wurtzite GaN in No. 186, F–Be defect pair (F<sub>N</sub>–Be<sub>Ga</sub>), charge state -1 by r2SCAN (remark: such values missed their lab check, which had only other elements) => Ga 2p initial-state CLS (binding-energy scale, perfect-crystal reference) of one atom at a distance of 2.7 Å from the defect centre 0.26 eV, Ga 2p BE(defective) − BE(pristine), initial state only, 2-atom mean for the lower-valued of 2 kinds of site at 2.9 Å from the defect centre -0.45 eV, gallium 2p initial-state chemical shift in binding energy, referenced to the perfect lattice and averaged over the 2 atoms in the higher-valued of 2 distinct sets lying 2.9 Å from the centre of the defect -0.36 eV, Ga 2p initial-state CLS (binding-energy scale, perfect-crystal reference) of one atom at a distance of 3.1 Å from the defect centre -0.41 eV, initial-state Ga 2p core-level binding-energy shift relative to the perfect crystal, averaged over 2 atoms 3.5 Å from the defect center -0.48 eV, initial-state Ga 2p core-level binding-energy shift relative to the perfect crystal, averaged over 2 atoms 3.6 Å from the defect center -0.39 eV